DFT results

With B2GP-PLYP-D3(BJ)//ωB97X-D3(BJ), we obtain for the gas-phase dissociative electron attachment e⁻ + COBr → CBr⁻ + O (remark: not checked against measurements) a thermochemical threshold energy at 0 K of 6.11 eV. With ωB97M-V//ωB97X-D3(BJ), we obtain for the gas-phase dissociative ionization e⁻ + MoOClBr → MoClBr + O⁺ + 2 e⁻ (remark: not checked against measurements) a thermochemical threshold energy at 0 K of 20.29 eV. With CCSD(T)//ωB97X-D3(BJ), we obtain for the gas-phase ion-pair formation e⁻ + Y(OMe) → Y⁺ + OCH3⁻ + e⁻ (remark: not checked against measurements; a ground state's spin is unsure) a thermochemical threshold energy at 0 K of 9.88 eV. Calculations on the reaction NbF5(AsH3)(g) + e⁻ → NbF4(AsH3)(g) + F⁻(g) with PBE0-D3(BJ)//ωB97X-D3(BJ) (remark: not checked against measurements) yield a thermochemical threshold energy at 0 K of 1.97 eV. With B2GP-PLYP-D3(BJ)//ωB97X-D3(BJ), we obtain for gas-phase OH⁺ formation via e⁻ + ReO2(OH) → ReO2 + OH⁺ + 2e⁻ (remark: not checked against measurements) a thermochemical threshold energy at 0 K of 18.28 eV. Calculations on the gas-phase dissociative electron attachment e⁻ + GeH(NH2) → GeH + NH2⁻ with PBE0-D3(BJ)//ωB97X-D3(BJ) (remark: not checked against measurements) yield a thermochemical threshold energy at 0 K of 3.15 eV. With r2SCAN-D4//ωB97X-D3(BJ), we obtain for the gas-phase dissociative electron attachment e⁻ + TiCl2(NH3) → TiCl(NH3) + Cl⁻ (remark: not checked against measurements; a ground state's spin is unsure) a thermochemical threshold energy at 0 K of 1.54 eV. With B2GP-PLYP-D3(BJ)//ωB97X-D3(BJ), we obtain for the gas-phase dissociative ionization e⁻ + GeMe → Ge⁺ + CH3 + 2 e⁻ (remark: not checked against measurements) a thermochemical threshold energy at 0 K of 10.28 eV. Calculations on dissociative electron capture by gaseous AlCl2(OSiH3) to form the AlCl2⁻ anion and neutral SiH3O with CCSD(T)//ωB97X-D3(BJ) (remark: not checked against measurements) yield a thermochemical threshold energy at 0 K of 3.47 eV. With PBE0-D3(BJ)//ωB97X-D3(BJ), we obtain for the gas-phase dissociative ionization e⁻ + MoOCl2 → MoOCl⁺ + Cl + 2 e⁻ (remark: not checked against measurements) a thermochemical threshold energy at 0 K of 12.70 eV. Calculations on the gas-phase dissociative electron attachment e⁻ + Te(iPr)F → Te(iPr)⁻ + F with PBE0-D3(BJ)//ωB97X-D3(BJ) (remark: not checked against measurements) yield a thermochemical threshold energy at 0 K of 1.78 eV. Calculations on the gas-phase dissociative ionization e⁻ + Ru(acac)2(CO) → Ru(acac)(CO)⁺ + acac + 2 e⁻ (acac: acetylacetonato) with PBE0-D3(BJ)//ωB97X-D3(BJ) (remark: not checked against measurements) yield a thermochemical threshold energy at 0 K of 10.85 eV. With ωB97M-V//ωB97X-D3(BJ), we obtain for gas-phase Fe(CO)4⁺ production via e⁻ + Fe(CO)4(OH2) → Fe(CO)4⁺ + H2O + 2e⁻ (remark: not checked against measurements; the double hybrid and the other functionals disagree; a ground state's spin is unsure) a thermochemical threshold energy at 0 K of 7.30 eV. Calculations on the gas-phase dissociative ionization e⁻ + InCl(PH3) → In(PH3) + Cl⁺ + 2 e⁻ with r2SCAN-D4//ωB97X-D3(BJ) (remark: not checked against measurements) yield a thermochemical threshold energy at 0 K of 17.47 eV. Calculations on the reaction IrH2Cl(g) + e⁻ → IrH2(g) + Cl⁻(g) with B2GP-PLYP-D3(BJ)//ωB97X-D3(BJ) (remark: not checked against measurements) yield a thermochemical threshold energy at 0 K of -0.10 eV. With CCSD(T)//ωB97X-D3(BJ), we obtain for the gas-phase dissociative ionization e⁻ + Cu(OEt) → Cu⁺ + OEt + 2 e⁻ (remark: not checked against measurements; a structure keeps a stray imaginary mode) a thermochemical threshold energy at 0 K of 10.47 eV.